scalar-relativistic Hartree-Fock run on Al–Ar pair (neutral atoms, isolated), lowest state found, E(AB) − E(A) − E(B) (remark: not checked against measurements) finished: pair interaction energy at an interatomic distance of 2.6 Å = 0.577 eV, pair interaction energy at an interatomic distance of 2.8 Å = 0.357 eV, pair interaction energy at an interatomic distance of 3 Å = 0.218 eV, pair interaction energy at an interatomic distance of 3.25 Å = 0.115 eV
scalar-relativistic LDA run on K–Ni pair (neutral atoms, isolated), lowest state found, E(AB) − E(A) − E(B) (remark: not checked against measurements) finished: pair interaction energy at an interatomic distance of 0.5 Å = 1006.0 eV, pair interaction energy at an interatomic distance of 0.6 Å = 534.0 eV, pair interaction energy at an interatomic distance of 0.7 Å = 289.3 eV, pair interaction energy at an interatomic distance of 0.8 Å = 165.3 eV, pair interaction energy at an interatomic distance of 0.9 Å = 98.99 eV, pair interaction energy at an interatomic distance of 1 Å = 60.70 eV
scalar-relativistic ωB97M-V run on Sc–Au pair (neutral atoms, isolated), lowest state found, E(AB) − E(A) − E(B) (remark: not checked against measurements) finished: pair interaction energy at an interatomic distance of 2.2 Å = -1.460 eV
scalar-relativistic r2SCAN run on an isolated pair of neutral F and Ca atoms, lowest electronic state found, relative to the separate atoms (remark: not checked against measurements) finished: pair interaction energy at an interatomic distance of 0.125 Å = 9156.9 eV, pair interaction energy at an interatomic distance of 0.15 Å = 6725.4 eV, pair interaction energy at an interatomic distance of 0.2 Å = 3922.6 eV, pair interaction energy at an interatomic distance of 0.25 Å = 2454.5 eV, pair interaction energy at an interatomic distance of 0.3 Å = 1632.5 eV, pair interaction energy at an interatomic distance of 0.35 Å = 1146.9 eV
scalar-relativistic LDA run on Cr–Pd pair (neutral atoms, isolated), lowest state found, E(AB) − E(A) − E(B) (remark: not checked against measurements) finished: pair interaction energy at an interatomic distance of 1.2 Å = 40.92 eV, pair interaction energy at an interatomic distance of 1.3 Å = 24.22 eV, pair interaction energy at an interatomic distance of 1.4 Å = 14.16 eV, pair interaction energy at an interatomic distance of 1.5 Å = 7.708 eV, pair interaction energy at an interatomic distance of 1.6 Å = 3.405 eV, pair interaction energy at an interatomic distance of 1.8 Å = -0.797 eV
scalar-relativistic CCSD(T) run on an isolated pair of neutral Zr and Nb atoms, lowest electronic state found, relative to the separate atoms (remark: not checked against measurements; less sure, as one determinant describes the pair poorly) finished: pair interaction energy at an interatomic distance of 2 Å = -3.255 eV
scalar-relativistic r2SCAN run on Be–Tc pair (neutral atoms, isolated), lowest state found, E(AB) − E(A) − E(B) (remark: not checked against measurements; r2SCAN's free Tc atom has a configuration that isn't the lowest in CCSD(T)) finished: pair interaction energy at an interatomic distance of 0.7 Å = 133.1 eV, pair interaction energy at an interatomic distance of 0.8 Å = 80.67 eV, pair interaction energy at an interatomic distance of 0.9 Å = 48.81 eV, pair interaction energy at an interatomic distance of 1 Å = 29.75 eV, pair interaction energy at an interatomic distance of 1.1 Å = 18.22 eV, pair interaction energy at an interatomic distance of 1.2 Å = 10.90 eV
scalar-relativistic ωB97M-V run on an isolated pair of neutral H and I atoms, lowest electronic state found, relative to the separate atoms (remark: not checked against measurements) finished: pair interaction energy at an interatomic distance of 0.25 Å = 699.6 eV, pair interaction energy at an interatomic distance of 0.3 Å = 470.3 eV, pair interaction energy at an interatomic distance of 0.35 Å = 325.1 eV, pair interaction energy at an interatomic distance of 0.4 Å = 231.3 eV, pair interaction energy at an interatomic distance of 0.45 Å = 169.3 eV, pair interaction energy at an interatomic distance of 0.5 Å = 127.0 eV
scalar-relativistic ωB97M-V run on Se–Zr pair (neutral atoms, isolated), lowest state found, E(AB) − E(A) − E(B) (remark: not checked against measurements) finished: pair interaction energy at an interatomic distance of 1.3 Å = 48.50 eV, pair interaction energy at an interatomic distance of 1.4 Å = 31.45 eV, pair interaction energy at an interatomic distance of 1.5 Å = 19.18 eV, pair interaction energy at an interatomic distance of 1.6 Å = 10.56 eV, pair interaction energy at an interatomic distance of 1.8 Å = 0.851 eV, pair interaction energy at an interatomic distance of 2 Å = -3.225 eV
scalar-relativistic MP2 run on V–Hf pair (neutral atoms, isolated), lowest state found, E(AB) − E(A) − E(B) (remark: not checked against measurements) finished: pair interaction energy at an interatomic distance of 0.35 Å = 6142.8 eV, pair interaction energy at an interatomic distance of 0.4 Å = 4172.7 eV, pair interaction energy at an interatomic distance of 0.45 Å = 2892.9 eV, pair interaction energy at an interatomic distance of 0.5 Å = 2057.8 eV, pair interaction energy at an interatomic distance of 0.6 Å = 1109.7 eV, pair interaction energy at an interatomic distance of 0.7 Å = 622.7 eV
scalar-relativistic ωB97M-V run on an isolated pair of neutral Ca and Co atoms, lowest electronic state found, relative to the separate atoms (remark: not checked against measurements) finished: pair interaction energy at an interatomic distance of 0.2 Å = 10131.5 eV, pair interaction energy at an interatomic distance of 0.25 Å = 6269.3 eV, pair interaction energy at an interatomic distance of 0.3 Å = 4024.8 eV, pair interaction energy at an interatomic distance of 0.35 Å = 2696.6 eV, pair interaction energy at an interatomic distance of 0.4 Å = 1888.0 eV, pair interaction energy at an interatomic distance of 0.45 Å = 1375.1 eV
scalar-relativistic ωB97M-V run on an isolated pair of neutral Ar and W atoms, lowest electronic state found, relative to the separate atoms (remark: not checked against measurements) finished: pair interaction energy at an interatomic distance of 0.7 Å = 587.3 eV, pair interaction energy at an interatomic distance of 0.8 Å = 358.5 eV, pair interaction energy at an interatomic distance of 0.9 Å = 222.9 eV